First-principles data

| crystal | symmetry | functional | remark | formation energy [eV atom⁻¹] | observed |
|---|---|---|---|---|---|
| AuGaBi₂ intermetallic | P4/mmm | PET-OMAD-S (machine-learned potential) | - | 0.08 | - |
| MgGeN2 | R3m | LDA | - | -0.63 | - |
| beta-Sb2Te3 | C2/m | PBE+D3 | - | -0.08 | Sb2Te3 (rhombohedral, R-3m): formation enthalpy = -56.5 kJ/mol (298 K) |
| Pt₃TeSe₅ | P31m | PBEsol | - | -0.40 | - |
| KScTi2O6 | Amm2 | RPBE | doubtful: it includes the strain energy of another functional's geometry | -2.71 | - |
| PdPtGeSi | Pm | r²SCAN | doubtful: it includes the strain energy of another functional's geometry | -0.52 | - |
| TiZr3O8 | P2/m | PBEsol | - | -3.34 | - |
| NiAg₃ intermetallic | Cmmm | r²SCAN | doubtful: it includes the strain energy of another functional's geometry | 0.22 | - |